Computed values

compound  system  method  remark  E<sub>b</sub> = E<sub>slab</sub> + E<sub>atom</sub> − E<sub>slab</sub>+atom [eV]
a single Ru adatom on Pt(111)  unreacted with the surface  r²SCAN+rVV10  this method missed its lab check; includes a change of the slab's own moment; the program warned about an electronic state  4.82
individual rhodium atom adsorbed on Si(110) whose outermost atoms are each terminated by one hydrogen atom  allowing chemical reaction with the surface  rev-vdW-DF2  the same calculation in r2SCAN+rVV10 missed its lab check; it reacts with the surface, and a lower structure may well be missing  4.42
single Sb adatom on clean GaN(10-10)  before reaction with the surface  r²SCAN+rVV10  this method missed its lab check  2.36
single Ni adatom on clean ZrN(100)  before reaction with the surface  RPBE  the same calculation in r2SCAN+rVV10 missed its lab check  2.74
single Ta adatom on clean TiN(100)  before reaction with the surface  RPBE  the same calculation in r2SCAN+rVV10 missed its lab check  3.42
single Ta adatom on 4H-SiC(0001), with one H on each top Si atom  allowing chemical reaction with the surface  r²SCAN+rVV10  this method missed its lab check; it reacts with the surface, and a lower structure may well be missing  3.75
isolated Rh adatom on single-layer WS<sub>2</sub>  before reaction with the surface  HSE06+D3(BJ)//r²SCAN+rVV10  the same calculation in r2SCAN+rVV10 missed its lab check  2.47
single In adatom on α-cristobalite SiO2(101) with 4.9 F per nm²  before reaction with the surface  PBEsol  the same calculation in r2SCAN+rVV10 missed its lab check  0.17
a single Au adatom on a free monolayer of MoS2, with one top S in 16 missing  unreacted with the surface  r²SCAN+rVV10  this method missed its lab check  3.25
single W adatom on β-Si3N4(10-10) with 4.5 NH2 and 4.5 NH per nm²  before reaction with the surface  rev-vdW-DF2  the same calculation in r2SCAN+rVV10 missed its lab check; may include a change of the surface itself; rests on an intact structure that is metastable against reacting with the surface  1.22
a single Ti adatom on Ir(111)  unreacted with the surface  RPBE  the same calculation in r2SCAN+rVV10 missed its lab check  6.09
a single W adatom on bare bixbyite In2O3(111)  including any reaction with the surface  PBEsol  the same calculation in r2SCAN+rVV10 missed its lab check; it reacts with the surface, and a lower structure may well be missing  8.53
W adatom on Cu(100)  before reaction with the surface  r²SCAN+rVV10  this method missed its lab check  3.53
individual W adatom on a bare (100)-oriented cubic TaN substrate with structural distortion  before reaction with the surface  r²SCAN+rVV10  this method missed its lab check; rests on an intact structure that is metastable against reacting with the surface; the slab's magnetism may be an artefact; a soft, vacancy-free slab, unlike the real crystal  4.20
Rh adatom on Ru(0001)  before reaction with the surface  r²SCAN+rVV10  this method missed its lab check  4.91
single W adatom on clean MgO(100)  before reaction with the surface  PBEsol  the same calculation in r2SCAN+rVV10 missed its lab check  1.65